{"formula": "NbHfCaNaO₆", "sg": "F-43m", "xc": "r2SCAN", "volume per atom [Å³/atom]": 12.9}
{"formula": "In₂ZnPdIr₂Zr₃", "sg": "Amm2", "xc": "OFR2", "theoretical band gap [eV]": 0.00}
{"formula": "Hf-Ag compound Hf₂Ag₅", "sg": "I4/mmm", "xc": "r2SCAN", "volume per atom [Å³/atom]": 18.7}
{"formula": "HgMg₅S₄Se₂", "sg": "P3m1", "case": "-4.5% biaxial strain parallel to (11-20)", "xc": "HSE06", "volume per atom [Å³/atom]": 23.4}
{"formula": "D022 Al₃V", "case": "sheared by +3.6% between the [100] and [001] axes", "xc": "WC", "power reflection coefficient at 589 nm [%]": 55.16, "RI at 589 nm": 5.194, "optical constant k at λ = 589 nm": 2.824, "RI at 193 nm": 0.858, "optical constant k at λ = 193 nm": 3.140}
{"formula": "yttrium gold silicide (Y₂Au₃Si)", "sg": "Pmm2", "case": "+1.5% biaxial strain parallel to (100)", "xc": "r2SCAN", "average DOS within approximately ±0.2 eV of the Fermi level [states/eV per atom]": 0.422, "average in-plane stress (tensile positive) [GPa]": 3.743}
{"formula": "silver indium tin antimonide (Ag₄InSn₂Sb)", "sg": "I4/mmm", "xc": "r2SCAN", "average DOS within approximately ±0.2 eV of the Fermi level [states/eV per atom]": 0.459}
{"formula": "Au₂AgAsTe₄", "sg": "I-42m", "xc": "PET-MAD-S 1.6 (machine-learned potential)", "Hill-averaged shear modulus GH [GPa]": 8.55, "isotropic Young's modulus in the Voigt–Reuss–Hill (VRH) scheme [GPa]": 24.22, "C11 [GPa]": 57.35, "C12 [GPa]": 46.72, "C13 [GPa]": 44.42, "C33 [GPa]": 53.17}
{"formula": "Y-Ti-Au compound YTiAu₆", "sg": "Pmm2", "xc": "SevenNet-l3i5 (machine-learned potential)", "Hill-averaged shear modulus GH [GPa]": 19.93, "isotropic Young's modulus in the Voigt–Reuss–Hill (VRH) scheme [GPa]": 56.46, "Poisson's ratio (Hill)": 0.416, "speed of sound (longitudinal, polycrystalline) [km/s]": 3.102, "transverse elastic wave velocity in the polycrystal [km/s]": 1.175, "Debye temperature ΘD from the average sound velocity [K]": 148.8}
{"formula": "Ta-Co-Pt-Al compound TaCoPt₂Al₄", "sg": "P4/mmm", "xc": "MACE-MPA-0 (machine-learned potential)", "C44 [GPa]": 76.80, "Poisson's ratio (Hill)": 0.355, "speed of sound (longitudinal, polycrystalline) [km/s]": 4.997, "transverse elastic wave velocity in the polycrystal [km/s]": 2.370, "Debye temperature ΘD from the average sound velocity [K]": 325.6}
{"formula": "Sr2HfBiO6", "sg": "R3", "xc": "SevenNet-l3i5 (machine-learned potential)", "Hill-averaged shear modulus GH [GPa]": 57.80, "isotropic Young's modulus in the Voigt–Reuss–Hill (VRH) scheme [GPa]": 149.8, "C11 [GPa]": 233.0, "C12 [GPa]": 105.7, "C13 [GPa]": 85.64, "C33 [GPa]": 135.6}
{"formula": "Co-Ni compound Co₇Ni₂", "sg": "P-31m", "xc": "r2SCAN+rVV10", "formation energy from the elements [eV/atom]": -0.01}